DFT results

[DFT-PBEsol] Mg3ZnC4N8 in R-3m, No. 166: Hill shear modulus = 27.43 GPa, VRH-averaged elastic modulus E = 75.80 GPa, elastic stiffness coefficient c11 = 148.2 GPa, elastic stiffness coefficient c12 = 51.60 GPa, elastic stiffness coefficient c13 = 66.48 GPa, elastic stiffness coefficient c33 = 387.9 GPa
[SevenNet-l3i5 (machine-learned potential)] NbWGe2Si2 in C2/m: Hill shear modulus = 94.22 GPa, VRH-averaged elastic modulus E = 241.0 GPa, ν (Hill average) = 0.279, longitudinal acoustic velocity (polycrystalline average) = 5.901 km s⁻¹, aggregate shear-wave velocity VS = 3.267 km s⁻¹, Debye temperature ΘD from the average sound velocity = 439.5 K